Computed values

1. tetragonal AlLiSi2O6 in #82: r2SCAN+D4, harmonic lowest Γ-point optical phonon frequency (r2SCAN, negative if imaginary) 89 cm-1, r2SCAN maximum zone-center phonon frequency without the nonanalytic correction 1130 cm-1, lowest r2SCAN vibrational frequency among modes that double the unit cell (negative for an imaginary mode) 53 cm-1, largest imaginary phonon frequency (r2SCAN, given as negative, 0 if none) 0 cm-1, highest phonon frequency calculated with r2SCAN 1172 cm-1, avg. phonon freq. (DFT, r2SCAN) 524 cm-1
2. rhombohedral MgNaI3 in #148: r2SCAN, harmonic lowest Γ-point optical phonon frequency (r2SCAN, negative if imaginary) 45 cm-1, r2SCAN maximum zone-center phonon frequency without the nonanalytic correction 231 cm-1, lowest r2SCAN vibrational frequency among modes that double the unit cell (negative for an imaginary mode) 27 cm-1, largest imaginary phonon frequency (r2SCAN, given as negative, 0 if none) 0 cm-1, highest phonon frequency calculated with r2SCAN 254 cm-1, avg. phonon freq. (DFT, r2SCAN) 102 cm-1
3. orthorhombic PbO in #31: r2SCAN+rVV10, harmonic lowest Γ-point optical phonon frequency (r2SCAN, negative if imaginary) 58 cm-1, r2SCAN maximum zone-center phonon frequency without the nonanalytic correction 441 cm-1, lowest r2SCAN vibrational frequency among modes that double the unit cell (negative for an imaginary mode) 15 cm-1, largest imaginary phonon frequency (r2SCAN, given as negative, 0 if none) 0 cm-1, highest phonon frequency calculated with r2SCAN 535 cm-1, avg. phonon freq. (DFT, r2SCAN) 204 cm-1
4. hexagonal TiYB4 in #191: r2SCAN, harmonic lowest Γ-point optical phonon frequency (r2SCAN, negative if imaginary) 221 cm-1, r2SCAN maximum zone-center phonon frequency without the nonanalytic correction 793 cm-1, lowest r2SCAN vibrational frequency among modes that double the unit cell (negative for an imaginary mode) 132 cm-1, largest imaginary phonon frequency (r2SCAN, given as negative, 0 if none) 0 cm-1, highest phonon frequency calculated with r2SCAN 794 cm-1, avg. phonon freq. (DFT, r2SCAN) 481 cm-1
5. trigonal Sr2Rb2Te2O9 in #164: r2SCAN, harmonic lowest Γ-point optical phonon frequency (r2SCAN, negative if imaginary) -113 cm-1, r2SCAN maximum zone-center phonon frequency without the nonanalytic correction 806 cm-1, lowest r2SCAN vibrational frequency among modes that double the unit cell (negative for an imaginary mode) -114 cm-1, largest imaginary phonon frequency (r2SCAN, given as negative, 0 if none) -114 cm-1, highest phonon frequency calculated with r2SCAN 806 cm-1
6. monoclinic Cs2P4S11 in #5: r2SCAN+rVV10, harmonic lowest Γ-point optical phonon frequency (r2SCAN, negative if imaginary) 37 cm-1, r2SCAN maximum zone-center phonon frequency without the nonanalytic correction 709 cm-1, lowest r2SCAN vibrational frequency among modes that double the unit cell (negative for an imaginary mode) 22 cm-1, largest imaginary phonon frequency (r2SCAN, given as negative, 0 if none) 0 cm-1, highest phonon frequency calculated with r2SCAN 715 cm-1, avg. phonon freq. (DFT, r2SCAN) 254 cm-1
7. NaBTeO5 in C2/c: r2SCAN, harmonic lowest Γ-point optical phonon frequency (r2SCAN, negative if imaginary) -79 cm-1, r2SCAN maximum zone-center phonon frequency without the nonanalytic correction 963 cm-1, lowest r2SCAN vibrational frequency among modes that double the unit cell (negative for an imaginary mode) -80 cm-1, largest imaginary phonon frequency (r2SCAN, given as negative, 0 if none) -80 cm-1, highest phonon frequency calculated with r2SCAN 998 cm-1
8. cubic ScBiBa2O6 in #225: r2SCAN, harmonic lowest Γ-point optical phonon frequency (r2SCAN, negative if imaginary) 35 cm-1, r2SCAN maximum zone-center phonon frequency without the nonanalytic correction 713 cm-1, lowest r2SCAN vibrational frequency among modes that double the unit cell (negative for an imaginary mode) 82 cm-1, largest imaginary phonon frequency (r2SCAN, given as negative, 0 if none) 0 cm-1, highest phonon frequency calculated with r2SCAN 713 cm-1, avg. phonon freq. (DFT, r2SCAN) 276 cm-1
9. hexagonal Ni2Si in #189: r2SCAN, harmonic lowest Γ-point optical phonon frequency (r2SCAN, negative if imaginary) 150 cm-1, r2SCAN maximum zone-center phonon frequency without the nonanalytic correction 412 cm-1, lowest r2SCAN vibrational frequency among modes that double the unit cell (negative for an imaginary mode) 91 cm-1, largest imaginary phonon frequency (r2SCAN, given as negative, 0 if none) 0 cm-1, highest phonon frequency calculated with r2SCAN 429 cm-1, avg. phonon freq. (DFT, r2SCAN) 242 cm-1
10. rhombohedral Ho2B3F15 in #161: r2SCAN, harmonic lowest Γ-point optical phonon frequency (r2SCAN, negative if imaginary) -9 cm-1, r2SCAN maximum zone-center phonon frequency without the nonanalytic correction 1189 cm-1, lowest r2SCAN vibrational frequency among modes that double the unit cell (negative for an imaginary mode) -24 cm-1, largest imaginary phonon frequency (r2SCAN, given as negative, 0 if none) -24 cm-1, highest phonon frequency calculated with r2SCAN 1211 cm-1
11. rhombohedral PtPdBr4 in #148: r2SCAN+rVV10, harmonic lowest Γ-point optical phonon frequency (r2SCAN, negative if imaginary) 36 cm-1, r2SCAN maximum zone-center phonon frequency without the nonanalytic correction 255 cm-1, lowest r2SCAN vibrational frequency among modes that double the unit cell (negative for an imaginary mode) 25 cm-1, largest imaginary phonon frequency (r2SCAN, given as negative, 0 if none) 0 cm-1, highest phonon frequency calculated with r2SCAN 255 cm-1, avg. phonon freq. (DFT, r2SCAN) 135 cm-1
12. hexagonal CuPtLa in #194: r2SCAN, harmonic lowest Γ-point optical phonon frequency (r2SCAN, negative if imaginary) 58 cm-1, r2SCAN maximum zone-center phonon frequency without the nonanalytic correction 188 cm-1, lowest r2SCAN vibrational frequency among modes that double the unit cell (negative for an imaginary mode) 31 cm-1, largest imaginary phonon frequency (r2SCAN, given as negative, 0 if none) 0 cm-1, highest phonon frequency calculated with r2SCAN 199 cm-1, avg. phonon freq. (DFT, r2SCAN) 103 cm-1
13. TlAuS2 in P4/mbm, element: Tl: r2SCAN, harmonic lowest Γ-point optical phonon frequency (r2SCAN, negative if imaginary) -18 cm-1, r2SCAN maximum zone-center phonon frequency without the nonanalytic correction 329 cm-1, lowest r2SCAN vibrational frequency among modes that double the unit cell (negative for an imaginary mode) -14 cm-1, largest imaginary phonon frequency (r2SCAN, given as negative, 0 if none) -18 cm-1, highest phonon frequency calculated with r2SCAN 333 cm-1
14. trigonal AsSeI in #156: r2SCAN+rVV10, harmonic lowest Γ-point optical phonon frequency (r2SCAN, negative if imaginary) 72 cm-1, r2SCAN maximum zone-center phonon frequency without the nonanalytic correction 238 cm-1, lowest r2SCAN vibrational frequency among modes that double the unit cell (negative for an imaginary mode) 19 cm-1, largest imaginary phonon frequency (r2SCAN, given as negative, 0 if none) 0 cm-1, highest phonon frequency calculated with r2SCAN 243 cm-1, avg. phonon freq. (DFT, r2SCAN) 109 cm-1
15. tetragonal MoSrRa2O6 in #87: r2SCAN, harmonic lowest Γ-point optical phonon frequency (r2SCAN, negative if imaginary) 35 cm-1, r2SCAN maximum zone-center phonon frequency without the nonanalytic correction 783 cm-1, lowest r2SCAN vibrational frequency among modes that double the unit cell (negative for an imaginary mode) 43 cm-1, largest imaginary phonon frequency (r2SCAN, given as negative, 0 if none) 0 cm-1, highest phonon frequency calculated with r2SCAN 783 cm-1, avg. phonon freq. (DFT, r2SCAN) 268 cm-1
16. orthorhombic Pb2K2Ge2O9 in #63: r2SCAN, harmonic lowest Γ-point optical phonon frequency (r2SCAN, negative if imaginary) 28 cm-1, r2SCAN maximum zone-center phonon frequency without the nonanalytic correction 864 cm-1, lowest r2SCAN vibrational frequency among modes that double the unit cell (negative for an imaginary mode) 12 cm-1, largest imaginary phonon frequency (r2SCAN, given as negative, 0 if none) 0 cm-1, highest phonon frequency calculated with r2SCAN 864 cm-1, avg. phonon freq. (DFT, r2SCAN) 323 cm-1
17. trigonal Al4Ga2O9 in #165: r2SCAN, harmonic lowest Γ-point optical phonon frequency (r2SCAN, negative if imaginary) 118 cm-1, r2SCAN maximum zone-center phonon frequency without the nonanalytic correction 820 cm-1, lowest r2SCAN vibrational frequency among modes that double the unit cell (negative for an imaginary mode) 63 cm-1, largest imaginary phonon frequency (r2SCAN, given as negative, 0 if none) 0 cm-1, highest phonon frequency calculated with r2SCAN 844 cm-1, avg. phonon freq. (DFT, r2SCAN) 462 cm-1
18. tetragonal AuNaF4 in #124, element: Au: r2SCAN, harmonic lowest Γ-point optical phonon frequency (r2SCAN, negative if imaginary) 32 cm-1, r2SCAN maximum zone-center phonon frequency without the nonanalytic correction 599 cm-1, lowest r2SCAN vibrational frequency among modes that double the unit cell (negative for an imaginary mode) -20 cm-1, largest imaginary phonon frequency (r2SCAN, given as negative, 0 if none) -20 cm-1, highest phonon frequency calculated with r2SCAN 653 cm-1
19. rhombohedral CsPCl6 in #166: r2SCAN, harmonic lowest Γ-point optical phonon frequency (r2SCAN, negative if imaginary) -36 cm-1, r2SCAN maximum zone-center phonon frequency without the nonanalytic correction 410 cm-1, lowest r2SCAN vibrational frequency among modes that double the unit cell (negative for an imaginary mode) -15 cm-1, largest imaginary phonon frequency (r2SCAN, given as negative, 0 if none) -36 cm-1, highest phonon frequency calculated with r2SCAN 463 cm-1
20. orthorhombic BiAgK2 in #63, element: Ag: r2SCAN+rVV10, harmonic lowest Γ-point optical phonon frequency (r2SCAN, negative if imaginary) 48 cm-1, r2SCAN maximum zone-center phonon frequency without the nonanalytic correction 171 cm-1, lowest r2SCAN vibrational frequency among modes that double the unit cell (negative for an imaginary mode) 18 cm-1, largest imaginary phonon frequency (r2SCAN, given as negative, 0 if none) 0 cm-1, highest phonon frequency calculated with r2SCAN 175 cm-1, avg. phonon freq. (DFT, r2SCAN) 85 cm-1
21. rhombohedral CaGeSe2 in #166: r2SCAN, harmonic lowest Γ-point optical phonon frequency (r2SCAN, negative if imaginary) 1 cm-1, r2SCAN maximum zone-center phonon frequency without the nonanalytic correction 220 cm-1, lowest r2SCAN vibrational frequency among modes that double the unit cell (negative for an imaginary mode) -23 cm-1, largest imaginary phonon frequency (r2SCAN, given as negative, 0 if none) -39 cm-1, highest phonon frequency calculated with r2SCAN 256 cm-1
22. KVN2 in I-42d: r2SCAN, harmonic lowest Γ-point optical phonon frequency (r2SCAN, negative if imaginary) 68 cm-1, r2SCAN maximum zone-center phonon frequency without the nonanalytic correction 1031 cm-1, lowest r2SCAN vibrational frequency among modes that double the unit cell (negative for an imaginary mode) -34 cm-1, largest imaginary phonon frequency (r2SCAN, given as negative, 0 if none) -34 cm-1, highest phonon frequency calculated with r2SCAN 1037 cm-1
23. triclinic NbCl5 in #2: r2SCAN+rVV10, harmonic lowest Γ-point optical phonon frequency (r2SCAN, negative if imaginary) 44 cm-1, r2SCAN maximum zone-center phonon frequency without the nonanalytic correction 416 cm-1, lowest r2SCAN vibrational frequency among modes that double the unit cell (negative for an imaginary mode) 26 cm-1, largest imaginary phonon frequency (r2SCAN, given as negative, 0 if none) 0 cm-1, highest phonon frequency calculated with r2SCAN 440 cm-1, avg. phonon freq. (DFT, r2SCAN) 187 cm-1
24. orthorhombic Sc2GeF8 in #44: r2SCAN+rVV10, harmonic lowest Γ-point optical phonon frequency (r2SCAN, negative if imaginary) 46 cm-1, r2SCAN maximum zone-center phonon frequency without the nonanalytic correction 604 cm-1, lowest r2SCAN vibrational frequency among modes that double the unit cell (negative for an imaginary mode) 6 cm-1, largest imaginary phonon frequency (r2SCAN, given as negative, 0 if none) 0 cm-1, highest phonon frequency calculated with r2SCAN 655 cm-1, avg. phonon freq. (DFT, r2SCAN) 267 cm-1